DFT results

AgCsO [I4/mmm] by r²SCAN+rVV10 -> square root of the c-axis mean-square displacement (MSD) of Cs at 298 K 0.140 Å, rms vibrational amplitude of cesium in a direction perpendicular to c at 298 K 0.148 Å, square root of the c-axis mean-square displacement (MSD) of Ag at 298 K 0.147 Å, rms vibrational amplitude of silver in a direction perpendicular to c at 298 K 0.134 Å, square root of the c-axis mean-square displacement (MSD) of O at 298 K 0.166 Å, rms vibrational amplitude of oxygen in a direction perpendicular to c at 298 K 0.137 Å